DFT results

crystal  symmetry  system  theory  remark  result
m-HfO2  -  La–vacancy complex (La_Hf–V_O), charge +1, on the O site with 3 Hf at 2.04 to 2.14 Å, atom: Hf with 6 O at 2.02 to 2.15 Å, 2.3 Å from the defect  PBEsol ΔSCF on r2SCAN geometries  such values missed their lab check, which had only other elements; the frozen core may make Hf's shifts 10 to 20% too large  Hf 4f XPS chemical shift relative to the defect-free host 0.44 eV
a-HfO2/a-SiO2 stack (model 2)  -  Hf atom (bonded to 7 O at 2.04 to 2.36 Å; 5.4 Å into the amorphous HfO2 from the interface) in a stack  r2SCAN ΔSCF on HSE06 geometries  atoms' shifts narrowly missed their lab check; one small model of the interface; the frozen core made Hf's shifts 21% too large in test molecules  core-level shift (CLS) of Hf 4f from its mean binding energy at interior sites of the amorphous HfO2 0.28 eV
GaInO4Zn  P2/m  Hf–Mg complex (Hf_In–Mg_Zn), Ga and Zn ordered in rows, charge +1, on the In site with 6 O at 2.17 to 2.23 Å, atom: Hf with 7 O at 2.07 to 2.33 Å, part of the defect  r2SCAN ΔSCF  such values missed their lab check, which had only other elements; the frozen core may make Hf's shifts 10 to 20% too large  Hf 4f binding energy minus that of hafnium substituting for gallium in charge state +1 0.40 eV; initial-state contribution to the Hf 4f core-level shift relative to substitutional Hf on the Ga site in charge state +1 0.45 eV; final-state relaxation contribution to the Hf 4f BE shift (reference: Hf on the Ga sublattice at charge +1) -0.05 eV
HfSiO4 film on the Si(001) substrate  -  Hf atom (bonded to 6 O at 1.93 to 2.31 Å; 7.0 Å into the amorphous HfSiO4 from the interface) in a stack  HSE06 ΔSCF  atoms' shifts narrowly missed their lab check; one small model of the interface; the frozen core made Hf's shifts 21% too large in test molecules  core-level shift (CLS) of Hf 4f from its mean binding energy at interior sites of the amorphous HfSiO4 -0.69 eV